{"formula": "Rb2GeClBr3", "sg": "Immm", "xc": "GGA-PBEsol", "electron effective mass [electron masses]": 0.16}